- amorphous multicomponent oxide with In, Ga and Zn cations in a mole ratio of 1:1:2, O atom (bonded to 1 Ga and 2 Zn; 1.91 Å from the defect) at interstitial H (charge -1; as a hydroxyl; nearest metals Ga at 2.5 Å, In at 2.7 Å, Ga at 2.8 Å, In at 3.0 Å and Zn at 3.1 Å): LAK on r2SCAN geometries (remark: such values missed their lab check; a learned potential made the glass; the structure isn't a minimum in HSE06; metals trap two of the electrons, and in HSE06 such forms are almost never as stable as charge +1; includes a lasting rearrangement of the glass) C_Q(¹⁷O) 2.61 MHz
- a-InZnO (In:Zn = 2:1), O atom (bonded to 4 In at 2.16 to 2.32 Å), defect-free, quenched sample 1: LAK on r2SCAN geometries (remark: such values missed their lab check; a learned potential made the glass) C_Q(¹⁷O) -1.81 MHz
- amorphous multicomponent oxide with In, Ga and Zn cations in a mole ratio of 5:1:3, O atom (neighbours Ga at 1.86 Å (which has 4 O), In at 2.10 Å (5 O), In at 2.27 Å (6 O); 2.73 Å from the defect) at an O vacancy (charge +2; the missing O was bonded to 1 In, 1 Ga and 2 Zn; nearest metals Zn at 2.0 Å, Zn at 2.3 Å, In at 2.6 Å, Ga at 2.9 Å and Ga at 3.2 Å): HSE06 on r2SCAN geometries (remark: such values missed their lab check; a learned potential made the glass; includes a lasting rearrangement of the glass) C_Q(¹⁷O) -6.03 MHz, EFG asymmetry parameter η 0.80
- amorphous InGaZnO4, O atom (bonded to 4 Zn; 3.27 Å from the defect) at an O vacancy (charge +2; the missing O was bonded to 2 In and 2 Zn; nearest metals Zn at 2.2 Å, In at 2.4 Å, In at 2.4 Å, Ga at 3.0 Å and Zn at 3.5 Å): r2SCAN (remark: such values missed their lab check; a learned potential made the glass; includes a lasting rearrangement of the glass) C_Q(¹⁷O) 2.82 MHz, EFG asymmetry parameter η 0.64
- amorphous multicomponent oxide with In, Ga and Zn cations in a mole ratio of 4:2:3, O atom (bonded to 2 In and 2 Zn; 2.95 Å from the defect) at an O vacancy holding one H (charge +1; as H on metal; the missing O was bonded to 2 In and 2 Ga; nearest metals Ga at 1.8 Å, Ga at 2.1 Å, In at 2.5 Å, In at 2.5 Å and Zn at 3.2 Å): r2SCAN (remark: such values missed their lab check; a learned potential made the glass) C_Q(¹⁷O) -2.12 MHz, EFG asymmetry parameter η 0.56
- a-GaZnO (Ga:Zn = 1:2), O atom (bonded to 1 Ga and 3 Zn; 2.89 Å from the defect) at an O vacancy holding one H (charge +1; as H on metal; the missing O was bonded to 4 Zn; nearest metals Zn at 1.8 Å, Zn at 2.0 Å, Zn at 2.5 Å, Zn at 3.0 Å and Ga at 3.0 Å): r2SCAN (remark: such values missed their lab check; a learned potential made the glass) C_Q(¹⁷O) 1.93 MHz, EFG asymmetry parameter η 0.34
- a-InGaO (In:Ga = 1:2), O atom (bonded to 3 Ga; 3.70 Å from the defect) at interstitial H (charge -1; as a hydroxyl; nearest metals Ga at 2.4 Å, In at 2.5 Å, In at 2.8 Å, Ga at 2.9 Å and Ga at 3.0 Å): r2SCAN (remark: such values missed their lab check; a learned potential made the glass; it may ionize in a larger cell; metals trap two of the electrons, and in HSE06 such forms are almost never as stable as charge +1) C_Q(¹⁷O) 6.28 MHz, EFG asymmetry parameter η 0.26
- amorphous multicomponent oxide with In, Ga and Zn cations in a mole ratio of 5:1:6, O atom (bonded to 1 Ga and 2 Zn; 3.29 Å from the defect) at interstitial H (charge +1; as a hydroxyl; nearest metals Zn at 2.4 Å, Zn at 2.5 Å, In at 2.5 Å, Zn at 2.5 Å and Ga at 2.6 Å): HSE06 on r2SCAN geometries (remark: such values missed their lab check; a learned potential made the glass) C_Q(¹⁷O) 3.86 MHz
- a-InZnO (In:Zn = 1:3), O atom (bonded to 4 Zn; 3.06 Å from the defect) at an O vacancy (charge +2; the missing O was bonded to 2 In and 1 Zn; nearest metals In at 2.3 Å, Zn at 2.3 Å, In at 2.7 Å, Zn at 2.8 Å and Zn at 2.9 Å): LAK on r2SCAN geometries (remark: such values missed their lab check; a learned potential made the glass) C_Q(¹⁷O) 1.72 MHz
- amorphous In-Ga-Zn oxide (In:Ga:Zn = 4:1:1), O atom (bonded to 3 In; 2.99 Å from the defect) at an O vacancy holding one H (charge -1; as H on metal; the missing O was bonded to 2 In and 1 Ga; nearest metals In at 1.7 Å, In at 1.8 Å, In at 2.1 Å, In at 3.0 Å and In at 3.6 Å): LAK on r2SCAN geometries (remark: such values missed their lab check; a learned potential made the glass; it may ionize in a larger cell; metals trap two of the electrons, and in HSE06 such forms are almost never as stable as charge +1) C_Q(¹⁷O) 5.17 MHz
- amorphous In-Ga-Zn oxide (In:Ga:Zn = 2:1:3), O atom (bonded to 3 In and 1 Zn; to 4 In without the defect; 3.65 Å from the defect) at interstitial H (charge -1; as a hydroxyl; nearest metals In at 2.5 Å, Zn at 2.7 Å, In at 2.8 Å, In at 2.8 Å and In at 3.1 Å): LAK on r2SCAN geometries (remark: such values missed their lab check; a learned potential made the glass; it may ionize in a larger cell; metals trap two of the electrons, and in HSE06 such forms are almost never as stable as charge +1; includes a lasting rearrangement of the glass) C_Q(¹⁷O) 1.65 MHz
- amorphous-phase Ga$_{2}$O$_{3}$, O atom (bonded to 3 Ga at 1.83 to 1.95 Å), defect-free, quenched sample 2: LAK on r2SCAN geometries (remark: such values missed their lab check; a learned potential made the glass) C_Q(¹⁷O) 6.42 MHz
- amorphous multicomponent oxide with In, Ga and Zn cations in a mole ratio of 1:2:1, O atom (bonded to 2 In and 1 Ga; 3.06 Å from the defect) at an O vacancy holding one H (charge -1; as H on metal; the missing O was bonded to 1 In and 2 Ga; nearest metals In at 1.6 Å, Ga at 1.7 Å, Ga at 2.0 Å, Zn at 3.4 Å and In at 3.8 Å): LAK on r2SCAN geometries (remark: such values missed their lab check; a learned potential made the glass; metals trap two of the electrons, and in HSE06 such forms are almost never as stable as charge +1) C_Q(¹⁷O) 3.53 MHz
- amorphous multicomponent oxide with In, Ga and Zn cations in a mole ratio of 3:1:2, O atom (bonded to 3 In and 1 Zn; 3.03 Å from the defect) at an O vacancy holding one H (charge +1; as H on metal; the missing O was bonded to 2 In and 1 Ga; nearest metals In at 2.0 Å, In at 2.4 Å, Ga at 2.4 Å, Ga at 3.2 Å and Zn at 3.5 Å): r2SCAN (remark: such values missed their lab check; a learned potential made the glass) C_Q(¹⁷O) -2.69 MHz, EFG asymmetry parameter η 0.20
- amorphous In-Ga-Zn oxide (In:Ga:Zn = 2:1:1), O atom (bonded to 1 In, 1 Ga and 1 Zn at 1.82 to 2.08 Å) (the lower in coupling of 2 such), defect-free, quenched sample 2: HSE06 on r2SCAN geometries (remark: such values missed their lab check; a learned potential made the glass; the sign means little, as η is near 1) C_Q(¹⁷O) -5.37 MHz
- a-InGaO (In:Ga = 1:5), O atom (bonded to 3 Ga at 1.85 to 1.98 Å) (the lower in coupling of 2 such), defect-free, quenched sample 1: r2SCAN with semicore states (remark: such values missed their lab check; a learned potential made the glass) C_Q(¹⁷O) 4.95 MHz